DFT results

crystal & symmetry & case & functional & remark & result & lab value \\
\hline
Bi1 Li1 O12 V4 & No. 2 & - & DFT (r2SCAN) & - & a-axis lattice constant 5.016 Å; b 6.922 Å; unit-cell parameter c 7.100 Å; mass density 4.758 g/cm³; mean NN distance 1.780 Å; shortest center-to-vertex distance in the Li coordination polyhedron 2.202 Å & - \\
Bi1 Nb1 O4 & No. 65 & at 16 gigapascals & DFT (PBEsol) & - & longest O bond length in the first coordination shell 2.010 Å; ΔV/V -7.911 % & - \\
O2 Si1 & No. 181 & under uniaxial strain of +3% in the [1$\bar{1}$00] direction & DFT (r2SCAN) & - & a-axis lattice constant 5.172 Å; unit-cell parameter c 5.454 Å; mass density 2.409 g/cm³; mean NN distance 1.612 Å; shortest center-to-vertex distance in the O coordination polyhedron 1.608 Å; longest O bond length in the first coordination shell 1.615 Å & unstrained O2 Si1 (β-quartz, P6222): a = 4.997, c = 5.455 Å, density 2533 kg/m³ (high-temperature phase) \\
Bi1 In2 Ni2 & No. 156 & - & PET-OMat-S (machine-learned potential) & - & heat of formation 0.0 eV atom⁻¹ & - \\
As1 I1 Mo1 & No. 62 & at 4 gigapascals & DFT-LDA & - & atomic volume 21 A^3/atom & - \\
Ru2CoNiAl4 & R-3m & +3.6% uniaxial strain along [0001] & MS2 & - & DOS within ~0.2 eV of E$_F$ 0.202 states/eV per atom & - \\
ordered Zn$_{0.5}$Cd$_{0.5}$Se & No. 156 & (0001) biaxial strain, ε = +2.4% & DFT (r2SCAN) & - & hole effective mass (harmonic mean over directions) 0.295 m_e & - \\
Cu2 K1 Nb1 Se4 & No. 40 & (001) biaxial strain, ε = -2.4% & DFT (r2SCAN) & doubtful & electron effective mass 2.00 m_e & - \\
Si4 V1 W1 & No. 12 & - & DFT (PBEsol) & - & atomic volume 13 A^3/atom & - \\
monoclinic InSe & C2/m & - & GW (G0W0@PBEsol) & - & calculated band gap E$_g$ 1.0 eV & InSe (phase not stated): band gap 1.26 eV (direct) \\
Cr2HfZrN4 & Cmmm & -4.5% biaxial strain in the (001) plane, other dimensions held & DFT (PBE) & - & mean NN distance 2.092 Å; shortest center-to-vertex distance in the Zr coordination polyhedron 2.107 Å; longest Zr bond length in the first coordination shell 2.180 Å & - \\
CrZn3As2Cl2 & Cmm2 & +6.75% shear strain between [010] and [001] & DFT-LDA & - & magnetic moment 0.5 μB per atom & - \\
Fe3 Ni1 Si1 & No. 198 & - & DFT (PBE) & - & a-axis lattice constant 6.100 Å & - \\
Al2 Au1 Co1 In2 & No. 166 & - & MACE-MPA-0 (machine-learned potential) & - & heat of formation -0.2 eV atom⁻¹ & - \\
Hf3ZrN4 & Cmmm & +1% uniaxial strain along [001] & DFT (PBE) & - & calculated band gap E$_g$ 0.0 eV & - \\
Pd1 Rh3 & No. 221 & - & PET-OMat-S (machine-learned potential) & - & K$_0$ 220 GPa & - \\
As3 Ga1 In2 & No. 119 & with the lattice vectors of In$_2$GaP$_3$ & r²SCAN0 & - & calculated E$_g$^dir 1.893 eV & - \\
Sn3Ge3N8 & R3 & +0.8% biaxial strain in the (0001) plane & PET-MAD-S 1.6 (machine-learned potential) & - & atomic volume 13 A^3/atom & - \\
Cl6 Cs2 In1 Li1 & No. 123 & - & PET-OMat-S (machine-learned potential) & - & K$_0$ 16 GPa & - \\
ordered PbS$_{0.5}$Se$_{0.5}$ & No. 123 & - & DFT (PBEsol) & - & atomic volume 28 A^3/atom & - \\
Pb6 S7 Sn1 & No. 166 & at 3 gigapascals & DFT (PBE) & - & a-axis lattice constant 4.161 Å; unit-cell parameter c 71.34 Å; mass density 7.388 g/cm³; mean NN distance 2.936 Å; shortest center-to-vertex distance in the Pb coordination polyhedron 2.949 Å; longest Pb bond length in the first coordination shell 2.957 Å & - \\
O5 Sb1 Ta1 & No. 51 & - & revTPSS & doubtful: it includes the strain energy of another functional's geometry & heat of formation -2.0 eV atom⁻¹ & - \\
Be1 Cl2 & No. 164 & under uniaxial strain of -0.8% in the [1$\bar{1}$00] direction & PBE+D3(BJ) & - & a-axis lattice constant 3.216 Å; mass density 2.558 g/cm³; mean NN distance 2.228 Å; shortest center-to-vertex distance in the Cl coordination polyhedron 2.228 Å; longest Cl bond length in the first coordination shell 2.256 Å; average strain perpendicular to the loading direction 0.225 % & unstrained Be1 Cl2 (orthorhombic, Ibam): density 1.9 g/cm³ \\
S1 Se2 Sn2 Te1 & No. 156 & - & DFT (PBEsol) & - & DOS within ~0.2 eV of E$_F$ 0.465 states/eV per atom & - \\